Computed values

| compound | space group | method | result | lab value |
|---|---|---|---|---|
| Pb2ZnSnSe4 | P2/m | r²SCAN | mass density 7.275 g/cm3; mean NN distance 2.881 Å; unit-cell edge length a 7.227 Å; lattice parameter b 4.179 Å; c lattice constant 7.314 Å; lattice parameter β (conventional cell) 109.2 degrees | - |
| BaSnO3 | C2/m | r2SCAN+rVV10 | mass density 6.137 g/cm3; mean NN distance 2.105 Å; unit-cell edge length a 14.15 Å; lattice parameter b 3.359 Å; c lattice constant 7.274 Å; lattice parameter β (conventional cell) 107.9 degrees | BaSnO3 (Pm-3m): density = 7.24 g/cm³ |
| BaMgPtGe2 | I-4m2 | r²SCAN | mass density 7.522 g/cm3; mean NN distance 2.801 Å; unit-cell edge length a 4.441 Å; c lattice constant 11.24 Å; mean distance between the barium site and the 16 closest atoms 3.504 Å | - |
| MgCu2O4 | I41/a | r²SCAN | mass density 5.331 g/cm3; mean NN distance 1.871 Å; unit-cell edge length a 5.368 Å; c lattice constant 9.313 Å; mean distance between the magnesium site and the 8 closest atoms 2.260 Å | - |
| Ir2TiGa | Fm-3m | r²SCAN | mass density 14.47 g/cm3; mean NN distance 2.654 Å; unit-cell edge length a 6.130 Å; mean distance between the titanium site and the 8 closest atoms 2.654 Å | - |
| LaMoN3 | Cmcm | HSE06 | mass density 6.104 g/cm3; mean NN distance 1.963 Å; unit-cell edge length a 3.519 Å; lattice parameter b 13.63 Å; c lattice constant 6.282 Å; mean distance between the lanthanum site and the 7 closest atoms 2.548 Å | - |
| CsCaScF6 | P-6 | r²SCAN | mass density 4.431 g/cm3; mean NN distance 2.314 Å; unit-cell edge length a 6.540 Å; c lattice constant 3.358 Å; mean distance between the cesium site and the 9 closest atoms 2.917 Å | - |
| SnSSe | I212121 | r²SCAN | mass density 4.143 g/cm3; mean NN distance 2.459 Å; unit-cell edge length a 5.922 Å; lattice parameter b 6.103 Å; c lattice constant 10.19 Å; mean distance between the tin site and the 4 closest atoms 2.479 Å | - |
| RbNaCdSnCl6 | R3 | r²SCAN | mass density 3.187 g/cm3; mean NN distance 2.729 Å; unit-cell edge length a 7.385 Å; c lattice constant 18.28 Å; mean distance between the sodium site and the 6 closest atoms 2.899 Å | - |
| In2ZnSnN4 | Pm | PBEsol | mass density 6.732 g/cm3; mean NN distance 2.068 Å; unit-cell edge length a 5.603 Å; lattice parameter b 3.455 Å; c lattice constant 5.987 Å; lattice parameter β (conventional cell) 90.08 degrees | - |
| ZnCd4In2S8 | I-4m2 | r²SCAN | mass density 4.485 g/cm3; mean NN distance 2.433 Å; unit-cell edge length a 8.056 Å; c lattice constant 11.42 Å; mean bond length at the Zn site for 4-fold coordination 2.371 Å; mean bond length at the Cd site for 4-fold coordination 2.546 Å | - |
| Zn3In | P63/mmc | r²SCAN | mass density 7.285 g/cm3; mean NN distance 2.703 Å; unit-cell edge length a 5.457 Å; c lattice constant 5.496 Å; mean distance between the indium site and the 12 closest atoms 2.953 Å | - |